{"compound": "tetragonal IrCoNi2Al4", "space_group": "I4mm", "system": "(100) facet, 10.0 Å thick", "method": "DFT-r2SCAN", "nearest-neighbor distance averaged over all atoms [Å]": 2.443, "film thickness measured between the outermost atomic centers [Å]": 8.312, "smallest interatomic separation [Å]": 2.374}
{"compound": "monoclinic Cs2KCdF6", "space_group": "C2/m", "system": "neutral cadmium self-interstitial (Cd_i), supercell of 30 atoms", "method": "DFT-PBEsol", "mean density of states in a window of roughly ±0.4 eV centred on EF [states/eV per atom]": 0.385}
{"compound": "monoclinic Bi2TaNbO8", "space_group": "P2", "method": "DFT-HSE06", "calculated energy gap [eV]": 3.49}
{"compound": "orthorhombic MnGaAl", "space_group": "Amm2", "system": "aluminum-site zinc (ZnAl) (site 1 of 2), 1/12 substitution", "method": "DFT-r2SCAN", "mean density of states in a window of roughly ±0.4 eV centred on EF [states/eV per atom]": 0.453, "spin polarisation near the Fermi level [%]": -22.74, "net spin magnetisation per cell [μ_B]": 24.04, "largest on-site spin moment [μ_B]": 2.503}
{"compound": "tetragonal Ti2W", "space_group": "I4/mmm", "method": "SevenNet-l3i5 (machine-learned potential)", "heat of formation [eV per atom]": -0.18}
{"compound": "triclinic Ba2NiTe4O10Cl2", "space_group": "P-1", "system": "neutral vacancy on the chlorine sublattice (VCl), 38-atom supercell, referenced to the pure elements", "method": "N12", "remark": "doubtful: it includes the strain energy of another functional's geometry", "E_f [eV]": 2.17}
{"compound": "orthorhombic Ti3Fe", "space_group": "Cmcm", "system": "neutral iron self-interstitial (Fe_i), supercell of 24 atoms, under iron-rich conditions", "method": "DFT-HSE06", "remark": "doubtful: it includes the strain energy of another functional's geometry", "E_f [eV]": 1.86}
{"compound": "tetragonal CrFeNi14", "space_group": "P4/mmm", "system": "nickel-site gold (AuNi) (site 1 of 5), 1/28 substitution", "method": "DFT-r2SCAN", "lattice constant a [Å]": 4.993, "cell length c [Å]": 7.058, "average distance from the dopant site to its 12 nearest neighbors [Å]": 2.565, "volumetric strain based on volume per atom [%]": 2.215}
{"compound": "Pb4S3Se", "space_group": "Fmm2", "system": "neutral S-on-Pb antisite (next to 5 S and 1 Se), 32-atom cell, from the pure elements", "method": "DFT-HSE06", "remark": "doubtful: it includes the strain energy of another functional's geometry", "E_f [eV]": 3.35}
{"compound": "Mg2Cu3Ge", "space_group": "P63/mmc", "method": "AM05", "mean density of states in a window of roughly ±0.4 eV centred on EF [states/eV per atom]": 0.215}
{"compound": "hexagonal Mg3YCu3", "space_group": "P63/m", "system": "(0001) facet, 10.9 Å thick", "method": "DFT-r2SCAN", "E_vac − EF [eV]": 3.75}
{"compound": "orthorhombic KLiO", "space_group": "Cmce", "system": "(001) facet, 6.4 Å thick", "method": "DFT-r2SCAN", "ionization potential (IP) [eV]": 3.90}